Computed values

With transition-state theory on HSE06-D3(BJ)//r2SCAN+rVV10, we obtain for the reaction O-La(iPrCp)2* + O3 → O-La(iPrCp)(iPrCpO3)* (oxidant's insertion; following O-H* + La(iPrCp)3 → O-La(iPrCp)2* + iPrCpH; the grafted La is bonded to two O and two OH of the surface) on α-cristobalite SiO2(101) with 4.9 single silanols per nm² (1.63 nm² cell) (remark: not checked against measurements; a barrierless path may exist; a higher saddle may lie on the way; its electronic state is in doubt; one determinant describes ozone poorly; the reference surface relaxed to a lower form) a log10(rate/s⁻¹) per free site from the gas at 1 Torr, 100 °C of -4.6, a log10(rate/s⁻¹) per free site from the gas at 1 Torr, 200 °C of -3.4, a log10(rate/s⁻¹) per free site from the gas at 1 Torr, 300 °C of -2.5 and a log10(rate/s⁻¹) per free site from the gas at 1 Torr, 400 °C of -1.9.